Q: What does DFT-HSE06 give for Ba2 Cd1 Mg1 Se6 Zn2 (C2/m) (+1.6% biaxial strain in the (010) plane)?
A: The theoretical smallest direct gap is 2.859 eV.

Task: estimate the DFT-HSE06 result for wurtzite AlSb (P63mc).
Answer: theoretical band gap 1.60 eV
In experiments on AlSb (phase not stated), the band gap is 1.6 eV (indirect, approximate absorption edge, optical absorption).

Q: What does PET-OMat-S (machine-learned potential) give for Cu1 La2 S5 Sb1 (Ima2)?
A: The volume is 21.7 Å³/atom.

Task: estimate the DFT-HSE06 result for LaZrCu2Sb2 (P-3m1).
Answer: lowest optical phonon at the zone centre (negative if imaginary) 75.14 cm⁻¹

Q: What does rVV10 give for Al2 S2 Te1 (C2/m)?
A: The bulk modulus is 29 GPa.

Task: estimate the DFT-r2SCAN result for K1 Mn1 S2 (I4̄m2) (remark: not the ground state).
Answer: volume 23.2 Å³/atom

Q: What does DD-r²SCANH give for InNbO4 (Pnc2) (-2.4% biaxial strain in the (001) plane)?
A: The theoretical band gap is 5.76 eV.

Task: estimate the DFT-r2SCAN result for Pd2CuAl3 (P-3m1).
Answer: resistivity from phonons at 300 K (in the basal plane) 6.380 μΩ cm, resistivity from phonons at 300 K (along c) 9.142 μΩ cm, electron-phonon coupling constant λ 0.284 and electrons' mean free path at 300 K 19.00 nm